Computed values

two-dimensional ZrOF$_{2}$ monolayer with the NbOI$_{2}$-type lattice, optimized from a polar starting geometry by r2SCAN+rVV10 (remark: it has no polar well; another form is lower than the polar one) -> lattice vector length along the metal-oxygen chain axis 3.953 Å, unit-cell length along the halogen-bridged direction 6.728 Å, Δd$_{M}$–M, long minus short metal–metal distance across the halogen bridges 0.000 Å
two-dimensional TaOI$_{2}$ monolayer with the NbOI$_{2}$-type lattice, optimized from a polar starting geometry by r2SCAN+rVV10 (remark: it has no polar well) -> lattice vector length along the metal-oxygen chain axis 3.867 Å, unit-cell length along the halogen-bridged direction 7.442 Å, Δd$_{M}$–M, long minus short metal–metal distance across the halogen bridges 1.322 Å
1L-NbOI$_{2}$ (NbOI$_{2}$-type), under -2% uniaxial strain along the halogen-bridged direction, M–O chain axis clamped, relaxed from polar starting geometry by LDA (remark: not checked against measurements; it has no polar well) -> lattice vector length along the metal-oxygen chain axis 3.834 Å, unit-cell length along the halogen-bridged direction 7.254 Å, thickness measured from the bottom atomic plane to the top atomic plane 4.57 Å, Δd$_{M}$–M, long minus short metal–metal distance across the halogen bridges 1.186 Å, in-plane 2D stress along the metal–oxygen chain direction (positive = tensile) -0.05 N/m, 2D stress along the halogen-bridged axis (tensile positive) -1.48 N/m